## an As dangling bond (backed by one Al, one Ga and one In) near the interface of Al2O3 on As-terminated In0.5Ga0.5As(001), 1.1 Å into the In0.5Ga0.5As from interface 1, the upper As-terminated (001) face of In0.5Ga0.5As against Al2O3, total charge -1, reaction: As-H + H in a bond of the channel → bare As + H2
HISS results
remark: one path at one site in one model; the bonds that change differ from those named; the H2 is bound to the site; not checked against measurements
energy of the initial state relative to the neutral dangling bond alone, H2 in the gas and an electron at the conduction edge of In0.5Ga0.5As: -0.82 eV
energy of the transition state relative to the neutral dangling bond alone, H2 in the gas and an electron at the conduction edge of In0.5Ga0.5As: 0.38 eV